DFT results

bare monoclinic-phase HfO2 (001) substrate, F atom (bonded to Si, and to Hf of the surface; F-Si 1.69 Å, F-surface Hf 2.34 Å; one of 2 alike) of intact adsorbed SiF4, θ = 0.95 nm⁻² by PBEsol ΔSCF on r²SCAN+rVV10 geometries (remark: its lab check passed, but had no case like this; the surface is metastable, as it has a lower form; at best metastable, as a reacted form is lower; a bond of the surface opens) → F 1s binding energy (referenced to the vacuum level of the adsorbate-free surface, calibrated to one measured line) 692.00 eV